Relaxed structures from a DFT study of Ti on Al's site at the threading edge (a-type) dislocation in AlN (P63mc)

They can include metastable forms and reference structures, such as a clean host or a free molecule. Learned potentials proposed many of the starting structures, and made any amorphous part.

The defect in the dipole's cell (Al339N340Ti, charge +1), relaxed in r2SCAN:
680
Lattice="26.4386 0 -0.0002 1.6211 26.9622 -0.0001 0 0 9.9566" pbc="T T T"
Al 21.021 19.054 0.006
Al 18.092 19.371 0.012
Al 16.897 22.153 0.003
Al 19.988 22.058 0.089
N 8.991 9.065 1.818
N 22.221 16.201 1.848
N 18.898 0.201 1.902
N 22.166 0.155 1.899
N 25.465 0.248 1.896
N 2.354 0.417 1.895
N 15.579 0.378 1.899
N 5.677 0.591 1.897
N 12.261 0.573 1.9
N 8.97 0.667 1.899
N 20.554 2.825 1.894
N 23.789 2.828 1.894
N 0.622 2.927 1.894
N 17.307 2.911 1.897
N 3.939 3.096 1.895
N 14.005 3.088 1.898
N 7.3 3.304 1.899
N 10.652 3.305 1.9
N 18.998 5.525 1.892
N 22.178 5.48 1.889
N 25.366 5.516 1.89
N 2.152 5.638 1.894
N 15.792 5.65 1.897
N 5.447 5.855 1.902
N 12.508 5.871 1.904
N 8.986 6.251 1.93
N 20.659 8.19 1.882
N 23.723 8.178 1.881
N 17.617 8.297 1.883
N 26.778 8.267 1.88
N 3.34 8.455 1.877
N 14.634 8.486 1.879
N 6.218 8.743 1.853
N 11.765 8.765 1.854
N 22.199 10.878 1.874
N 25.187 10.927 1.873
N 19.22 10.965 1.877
N 1.693 11.114 1.874
N 16.287 11.166 1.879
N 4.598 11.365 1.868
N 13.384 11.397 1.871
N 7.492 11.62 1.854
N 10.487 11.63 1.855
N 20.732 13.611 1.87
N 23.685 13.575 1.865
N 17.83 13.85 1.881
N 26.599 13.772 1.871
N 3.067 14.019 1.873
N 14.916 14.064 1.878
N 5.994 14.235 1.867
N 8.99 14.315 1.866
N 11.986 14.254 1.87
N 25.084 16.41 1.863
N 19.366 16.518 1.883
N 1.535 16.679 1.874
N 16.45 16.74 1.885
N 4.478 16.877 1.873
N 13.5 16.908 1.879
N 7.477 16.984 1.873
N 10.499 16.994 1.875
N 23.544 19.041 1.865
N 20.981 19.136 1.863
N 26.345 19.323 1.867
N 18.081 19.394 1.891
N 2.869 19.51 1.876
N 5.907 19.63 1.878
N 15.096 19.555 1.887
N 8.98 19.68 1.88
N 12.053 19.654 1.883
N 24.051 21.804 1.883
N 20.205 21.904 1.903
N 27.376 22.043 1.89
N 16.932 22.128 1.902
N 4.174 22.21 1.888
N 7.373 22.31 1.888
N 10.552 22.332 1.89
N 13.73 22.271 1.894
N 22.143 24.426 1.913
N 25.495 24.521 1.9
N 18.772 24.632 1.904
N 2.401 24.714 1.894
N 15.459 24.83 1.901
N 5.698 24.877 1.893
N 8.957 24.968 1.894
N 12.197 24.953 1.896
Ti 22.457 20.626 2.385
Al 18.917 2.018 2.474
Al 22.17 1.971 2.474
Al 25.444 2.052 2.473
Al 2.313 2.211 2.474
Al 15.621 2.183 2.475
Al 5.649 2.395 2.474
Al 12.294 2.383 2.475
Al 8.974 2.483 2.474
Al 20.578 4.627 2.475
Al 23.779 4.629 2.475
Al 0.565 4.722 2.476
Al 17.369 4.714 2.476
Al 3.838 4.884 2.478
Al 14.109 4.884 2.478
Al 7.195 5.095 2.499
Al 10.753 5.101 2.496
Al 19.103 7.322 2.479
Al 22.188 7.275 2.478
Al 25.28 7.311 2.478
Al 1.911 7.429 2.48
Al 16.052 7.446 2.482
Al 4.91 7.621 2.482
Al 13.068 7.638 2.482
Al 7.74 7.929 2.487
Al 10.251 7.943 2.49
Al 20.686 9.978 2.479
Al 23.708 9.965 2.477
Al 17.693 10.092 2.48
Al 26.715 10.058 2.477
Al 3.23 10.251 2.475
Al 14.753 10.287 2.477
Al 6.131 10.519 2.47
Al 11.856 10.54 2.472
Al 8.992 10.763 2.469
Al 22.201 12.649 2.477
Al 19.219 12.745 2.48
Al 25.194 12.702 2.475
Al 1.688 12.905 2.473
Al 16.304 12.964 2.478
Al 4.597 13.152 2.472
Al 13.391 13.184 2.475
Al 7.511 13.37 2.474
Al 10.473 13.38 2.475
Al 23.706 15.325 2.477
Al 20.714 15.367 2.48
Al 17.835 15.642 2.481
Al 26.611 15.553 2.472
Al 3.07 15.81 2.473
Al 14.921 15.855 2.479
Al 6.006 16.008 2.474
Al 11.976 16.027 2.477
Al 8.99 16.083 2.475
Al 22.212 17.904 2.473
Al 25.049 18.171 2.473
Al 19.45 18.311 2.479
Al 1.458 18.469 2.472
Al 16.53 18.531 2.485
Al 4.425 18.66 2.473
Al 13.542 18.692 2.479
Al 7.456 18.764 2.474
Al 10.507 18.773 2.475
Al 25.847 21.059 2.457
Al 18.49 21.152 2.463
Al 2.62 21.282 2.466
Al 15.276 21.336 2.474
Al 5.804 21.411 2.47
Al 12.118 21.439 2.474
Al 8.967 21.464 2.472
Al 23.86 23.63 2.467
Al 20.406 23.69 2.47
Al 27.229 23.827 2.468
Al 17.057 23.921 2.475
Al 4.092 23.995 2.47
Al 7.347 24.099 2.472
Al 10.57 24.124 2.474
Al 13.793 24.063 2.475
Al 22.147 26.274 2.473
Al 25.459 26.337 2.471
Al 18.822 26.443 2.471
Al 2.351 26.507 2.472
Al 15.499 26.633 2.474
Al 5.67 26.672 2.472
Al 8.956 26.769 2.473
Al 12.215 26.757 2.474
N 7.709 7.84 4.34
N 10.282 7.848 4.341
N 8.994 10.733 4.326
N 7.52 13.35 4.349
N 23.712 15.307 4.349
N 22.212 17.867 4.331
N 25.046 18.14 4.336
N 22.647 20.584 4.292
N 18.916 2.035 4.386
N 22.17 1.985 4.385
N 25.443 2.074 4.383
N 2.314 2.24 4.384
N 15.619 2.21 4.386
N 5.654 2.422 4.389
N 12.291 2.407 4.39
N 8.975 2.505 4.39
N 20.58 4.638 4.379
N 23.777 4.641 4.379
N 0.561 4.739 4.379
N 17.373 4.727 4.382
N 3.834 4.906 4.384
N 14.114 4.903 4.386
N 7.214 5.129 4.392
N 10.742 5.13 4.392
N 19.109 7.319 4.371
N 22.188 7.276 4.371
N 25.275 7.311 4.369
N 1.897 7.422 4.367
N 16.067 7.435 4.37
N 4.88 7.597 4.36
N 13.101 7.611 4.362
N 20.683 9.971 4.367
N 23.709 9.959 4.365
N 26.72 10.046 4.364
N 17.687 10.076 4.368
N 3.237 10.232 4.362
N 14.75 10.266 4.366
N 6.136 10.491 4.351
N 11.853 10.511 4.353
N 22.198 12.64 4.361
N 19.205 12.728 4.365
N 25.205 12.688 4.359
N 1.704 12.885 4.361
N 16.291 12.944 4.369
N 4.612 13.131 4.359
N 13.38 13.163 4.363
N 10.468 13.36 4.351
N 20.699 15.348 4.357
N 26.624 15.532 4.357
N 17.825 15.624 4.371
N 3.081 15.791 4.362
N 14.913 15.839 4.37
N 6.014 15.994 4.36
N 11.97 16.013 4.363
N 8.991 16.072 4.36
N 19.443 18.292 4.37
N 1.449 18.453 4.362
N 16.537 18.521 4.379
N 4.422 18.653 4.367
N 13.545 18.684 4.374
N 7.456 18.761 4.368
N 10.508 18.77 4.37
N 25.811 21.066 4.388
N 18.452 21.162 4.382
N 2.602 21.289 4.382
N 15.277 21.341 4.386
N 5.797 21.421 4.378
N 12.121 21.445 4.38
N 8.966 21.472 4.377
N 23.846 23.623 4.393
N 20.384 23.736 4.388
N 27.218 23.848 4.385
N 17.059 23.942 4.395
N 4.088 24.016 4.383
N 7.347 24.118 4.382
N 10.572 24.139 4.383
N 13.796 24.079 4.387
N 22.142 26.282 4.394
N 25.456 26.356 4.387
N 2.35 26.535 4.384
N 18.816 26.48 4.385
N 5.672 26.699 4.385
N 15.498 26.658 4.389
N 8.959 26.791 4.385
N 12.216 26.777 4.387
Al 5.435 5.865 4.938
Al 12.52 5.88 4.938
Al 8.985 6.309 4.859
Al 8.992 9.005 4.939
Al 18.894 0.237 4.964
Al 22.17 0.185 4.962
Al 25.472 0.282 4.961
Al 15.566 0.421 4.965
Al 2.359 0.451 4.962
Al 5.68 0.618 4.96
Al 12.253 0.601 4.962
Al 8.968 0.69 4.96
Al 20.556 2.848 4.962
Al 17.305 2.939 4.961
Al 23.792 2.853 4.961
Al 0.625 2.955 4.96
Al 3.939 3.125 4.958
Al 14.002 3.118 4.959
Al 7.3 3.333 4.952
Al 10.649 3.332 4.952
Al 19.003 5.536 4.96
Al 22.18 5.492 4.961
Al 25.364 5.529 4.959
Al 2.144 5.651 4.955
Al 15.801 5.661 4.956
Al 20.659 8.187 4.965
Al 23.724 8.176 4.964
Al 17.619 8.288 4.965
Al 26.778 8.261 4.963
Al 3.336 8.44 4.962
Al 14.639 8.469 4.964
Al 6.223 8.708 4.953
Al 11.76 8.728 4.954
Al 19.211 10.947 4.968
Al 22.199 10.864 4.968
Al 25.195 10.912 4.966
Al 1.707 11.092 4.963
Al 16.275 11.143 4.966
Al 4.613 11.34 4.96
Al 13.371 11.371 4.963
Al 7.505 11.59 4.958
Al 10.476 11.599 4.959
Al 20.72 13.586 4.972
Al 23.694 13.552 4.969
Al 26.62 13.744 4.963
Al 17.812 13.82 4.969
Al 3.088 13.993 4.961
Al 14.898 14.038 4.967
Al 6.011 14.213 4.961
Al 11.971 14.232 4.965
Al 8.99 14.297 4.961
Al 22.218 16.161 4.972
Al 25.101 16.368 4.966
Al 19.352 16.475 4.975
Al 1.551 16.652 4.963
Al 16.436 16.715 4.974
Al 4.49 16.859 4.964
Al 13.488 16.889 4.97
Al 7.481 16.972 4.964
Al 10.494 16.981 4.966
Al 23.542 18.949 4.95
Al 20.989 19.007 5.034
Al 26.336 19.293 4.971
Al 18.081 19.374 4.991
Al 2.864 19.497 4.968
Al 15.092 19.543 4.978
Al 5.905 19.626 4.966
Al 12.05 19.649 4.97
Al 8.978 19.678 4.967
Al 24.074 21.816 4.954
Al 27.377 22.061 4.965
Al 4.172 22.224 4.965
Al 16.883 22.152 4.981
Al 7.372 22.322 4.965
Al 10.549 22.342 4.966
Al 13.718 22.283 4.971
Al 22.139 24.463 4.973
Al 25.505 24.556 4.965
Al 2.405 24.745 4.964
Al 18.734 24.71 4.978
Al 5.701 24.902 4.963
Al 15.444 24.862 4.97
Al 8.957 24.988 4.963
Al 12.192 24.974 4.965
Al 19.906 22.097 5.093
N 6.218 8.742 6.832
N 11.765 8.766 6.832
N 8.991 9.065 6.796
N 4.598 11.365 6.847
N 13.384 11.397 6.849
N 7.493 11.62 6.832
N 10.487 11.63 6.833
N 20.732 13.614 6.848
N 23.686 13.573 6.843
N 26.603 13.767 6.849
N 5.995 14.235 6.846
N 8.99 14.314 6.844
N 11.986 14.254 6.848
N 22.222 16.196 6.825
N 25.094 16.395 6.843
N 23.579 18.992 6.811
N 18.896 0.205 6.88
N 22.164 0.154 6.878
N 25.463 0.245 6.875
N 2.353 0.416 6.873
N 15.574 0.386 6.878
N 5.677 0.591 6.875
N 12.259 0.575 6.878
N 8.969 0.668 6.877
N 20.555 2.826 6.873
N 23.788 2.828 6.872
N 0.621 2.926 6.872
N 17.307 2.913 6.875
N 3.938 3.096 6.874
N 14.004 3.091 6.876
N 7.3 3.304 6.877
N 10.651 3.306 6.878
N 18.998 5.526 6.87
N 22.178 5.48 6.868
N 25.366 5.516 6.868
N 2.152 5.638 6.873
N 15.792 5.651 6.875
N 5.447 5.855 6.881
N 12.508 5.872 6.882
N 8.986 6.251 6.908
N 20.659 8.191 6.861
N 23.723 8.178 6.859
N 17.618 8.298 6.862
N 26.778 8.266 6.858
N 3.34 8.454 6.855
N 14.634 8.487 6.858
N 22.199 10.878 6.853
N 25.187 10.926 6.851
N 19.22 10.966 6.856
N 1.694 11.112 6.852
N 16.287 11.168 6.858
N 17.832 13.855 6.86
N 3.069 14.018 6.851
N 14.916 14.065 6.856
N 19.374 16.535 6.863
N 1.539 16.676 6.852
N 16.451 16.742 6.862
N 4.48 16.877 6.851
N 13.501 16.908 6.858
N 7.478 16.984 6.851
N 10.499 16.993 6.853
N 21.016 19.195 6.87
N 26.359 19.316 6.85
N 18.081 19.403 6.869
N 2.874 19.509 6.854
N 5.909 19.63 6.856
N 15.095 19.556 6.866
N 8.98 19.68 6.859
N 12.052 19.654 6.862
N 24.012 21.78 6.872
N 20.069 21.968 6.874
N 27.369 22.04 6.87
N 16.904 22.134 6.881
N 4.172 22.209 6.867
N 7.372 22.31 6.866
N 10.55 22.332 6.868
N 13.722 22.272 6.872
N 22.128 24.426 6.891
N 25.486 24.512 6.88
N 2.398 24.712 6.873
N 18.754 24.66 6.885
N 15.453 24.835 6.879
N 5.697 24.877 6.871
N 8.956 24.969 6.872
N 12.195 24.955 6.875
Al 6.131 10.518 7.449
Al 8.992 10.763 7.447
Al 22.236 17.906 7.44
Al 25.058 18.159 7.448
Al 22.607 20.502 7.43
Al 25.831 21.05 7.431
Al 2.616 21.28 7.444
Al 5.803 21.411 7.448
Al 23.839 23.604 7.439
Al 27.223 23.824 7.447
Al 4.091 23.994 7.448
Al 25.454 26.331 7.449
Al 18.917 2.021 7.453
Al 22.17 1.97 7.452
Al 25.442 2.05 7.452
Al 2.313 2.211 7.452
Al 15.619 2.188 7.454
Al 5.649 2.395 7.453
Al 12.293 2.384 7.454
Al 8.974 2.484 7.453
Al 20.579 4.628 7.454
Al 23.779 4.629 7.453
Al 0.565 4.721 7.454
Al 17.369 4.715 7.455
Al 3.838 4.884 7.457
Al 14.108 4.886 7.457
Al 7.195 5.095 7.477
Al 10.752 5.102 7.475
Al 19.103 7.323 7.458
Al 22.188 7.275 7.456
Al 25.28 7.311 7.456
Al 1.911 7.428 7.458
Al 16.052 7.446 7.46
Al 4.91 7.621 7.46
Al 13.068 7.639 7.461
Al 7.74 7.929 7.466
Al 10.251 7.943 7.468
Al 20.686 9.979 7.457
Al 23.708 9.965 7.456
Al 17.693 10.093 7.458
Al 26.715 10.057 7.455
Al 3.231 10.25 7.453
Al 14.754 10.288 7.455
Al 11.856 10.541 7.45
Al 22.2 12.65 7.455
Al 19.22 12.747 7.458
Al 25.195 12.701 7.454
Al 1.691 12.902 7.452
Al 16.305 12.967 7.456
Al 4.598 13.151 7.45
Al 13.392 13.184 7.454
Al 7.511 13.37 7.452
Al 10.474 13.379 7.453
Al 23.708 15.323 7.455
Al 20.715 15.372 7.46
Al 26.617 15.546 7.452
Al 17.841 15.652 7.46
Al 3.073 15.808 7.451
Al 14.922 15.856 7.458
Al 6.007 16.007 7.453
Al 11.976 16.027 7.456
Al 8.99 16.083 7.454
Al 19.469 18.341 7.462
Al 1.465 18.467 7.452
Al 16.534 18.533 7.463
Al 4.428 18.66 7.451
Al 13.542 18.691 7.457
Al 7.457 18.764 7.452
Al 10.507 18.773 7.454
Al 18.462 21.169 7.452
Al 15.266 21.338 7.455
Al 12.115 21.439 7.453
Al 8.966 21.464 7.451
Al 20.381 23.697 7.451
Al 17.051 23.927 7.451
Al 7.346 24.099 7.45
Al 10.569 24.124 7.452
Al 13.79 24.065 7.454
Al 22.143 26.272 7.45
Al 2.349 26.505 7.45
Al 18.815 26.456 7.454
Al 15.497 26.637 7.453
Al 5.67 26.672 7.45
Al 8.956 26.769 7.451
Al 12.215 26.758 7.452
N 19.109 7.32 9.35
N 22.188 7.276 9.349
N 25.275 7.311 9.348
N 1.897 7.422 9.345
N 16.067 7.435 9.348
N 4.88 7.597 9.339
N 13.101 7.611 9.341
N 7.709 7.84 9.319
N 10.282 7.848 9.319
N 20.683 9.971 9.345
N 23.709 9.959 9.343
N 26.72 10.045 9.342
N 17.687 10.077 9.346
N 3.236 10.232 9.341
N 14.75 10.266 9.345
N 6.136 10.491 9.33
N 11.854 10.511 9.331
N 8.994 10.733 9.305
N 22.198 12.64 9.339
N 19.206 12.729 9.343
N 25.205 12.687 9.337
N 1.704 12.885 9.34
N 16.292 12.946 9.347
N 4.612 13.131 9.338
N 13.381 13.163 9.341
N 7.52 13.35 9.328
N 10.468 13.36 9.329
N 20.701 15.348 9.336
N 23.713 15.306 9.329
N 26.623 15.533 9.337
N 17.83 15.629 9.349
N 3.081 15.791 9.341
N 14.915 15.839 9.349
N 6.014 15.994 9.338
N 11.971 16.014 9.342
N 8.991 16.072 9.338
N 22.226 17.863 9.3
N 25.04 18.146 9.326
N 19.458 18.303 9.345
N 1.449 18.453 9.343
N 4.422 18.653 9.346
N 7.456 18.761 9.346
N 10.509 18.77 9.348
N 18.916 2.035 9.365
N 22.17 1.986 9.363
N 25.443 2.074 9.361
N 2.314 2.239 9.362
N 15.62 2.208 9.365
N 5.653 2.422 9.367
N 12.292 2.406 9.369
N 8.975 2.505 9.368
N 20.58 4.638 9.358
N 23.778 4.642 9.357
N 0.561 4.739 9.357
N 17.373 4.726 9.36
N 3.833 4.906 9.362
N 14.114 4.902 9.364
N 7.214 5.129 9.37
N 10.742 5.13 9.371
N 16.543 18.522 9.358
N 13.547 18.684 9.353
N 22.581 20.581 9.385
N 25.799 21.064 9.363
N 18.471 21.165 9.384
N 2.599 21.288 9.36
N 15.283 21.341 9.368
N 5.797 21.42 9.356
N 12.123 21.445 9.36
N 8.967 21.472 9.356
N 23.841 23.623 9.369
N 20.392 23.733 9.378
N 27.216 23.847 9.363
N 17.06 23.941 9.372
N 4.087 24.016 9.361
N 7.347 24.118 9.36
N 10.572 24.139 9.361
N 13.797 24.079 9.366
N 22.143 26.284 9.372
N 25.455 26.354 9.365
N 2.349 26.534 9.362
N 18.817 26.476 9.37
N 5.672 26.699 9.363
N 15.498 26.657 9.368
N 8.959 26.791 9.364
N 12.216 26.777 9.366
Al 8.985 6.309 9.837
Al 18.895 0.236 9.942
Al 22.171 0.185 9.94
Al 25.472 0.281 9.939
Al 15.568 0.417 9.943
Al 2.359 0.45 9.94
Al 5.68 0.618 9.939
Al 12.254 0.601 9.941
Al 8.968 0.689 9.938
Al 20.556 2.848 9.94
Al 17.305 2.938 9.939
Al 23.792 2.853 9.939
Al 0.625 2.955 9.938
Al 3.939 3.125 9.936
Al 14.002 3.117 9.937
Al 7.3 3.333 9.93
Al 10.649 3.332 9.931
Al 19.003 5.536 9.939
Al 22.18 5.492 9.939
Al 25.364 5.529 9.937
Al 2.144 5.651 9.933
Al 15.801 5.661 9.934
Al 5.435 5.865 9.916
Al 12.52 5.88 9.916
Al 20.659 8.187 9.943
Al 23.724 8.176 9.942
Al 17.62 8.288 9.943
Al 26.778 8.261 9.941
Al 3.336 8.44 9.94
Al 14.64 8.469 9.942
Al 6.223 8.708 9.931
Al 11.761 8.728 9.932
Al 8.992 9.005 9.917
Al 19.211 10.948 9.946
Al 22.199 10.865 9.946
Al 25.195 10.912 9.944
Al 1.706 11.093 9.941
Al 16.275 11.144 9.944
Al 4.613 11.341 9.938
Al 13.371 11.371 9.941
Al 7.505 11.59 9.936
Al 10.476 11.6 9.937
Al 20.721 13.587 9.949
Al 23.694 13.552 9.947
Al 26.619 13.745 9.942
Al 17.814 13.823 9.946
Al 3.088 13.994 9.94
Al 14.898 14.039 9.945
Al 6.011 14.213 9.94
Al 11.972 14.232 9.943
Al 8.991 14.297 9.939
Al 22.22 16.165 9.947
Al 25.098 16.372 9.942
Al 19.359 16.485 9.949
Al 1.55 16.652 9.942
Al 4.49 16.859 9.943
Al 13.49 16.889 9.948
Al 7.481 16.972 9.943
Al 10.495 16.982 9.944
Al 23.533 18.968 9.928
Al 26.334 19.296 9.942
Al 2.863 19.498 9.946
Al 5.905 19.626 9.945
Al 12.051 19.649 9.948
Al 8.979 19.678 9.945
Al 24.043 21.809 9.912
Al 27.37 22.059 9.94
Al 4.171 22.224 9.942
Al 7.372 22.322 9.943
Al 10.55 22.342 9.945
Al 13.722 22.282 9.949
Al 22.145 24.465 9.945
Al 25.501 24.552 9.937
Al 2.405 24.744 9.941
Al 5.701 24.902 9.941
Al 15.446 24.86 9.947
Al 8.957 24.988 9.942
Al 12.192 24.974 9.944
Al 16.439 16.716 9.952
Al 15.096 19.542 9.955
Al 18.741 24.696 9.95
